As in place of one Ta atom 0.8 Å below the Si-terminated TaSi2(10-12) surface, As relaxes off the site by RPBE on rescaled rev-vdW-DF2 geometries (remark: the same calculation in rev-vdW-DF2 missed its lab check on pure metals; reference state: metastable, as a structure with a displaced host atom lies lower) -> energy of segregation from the corresponding site 4.2 Å deep to this site (negative if favorable) -2.75 eV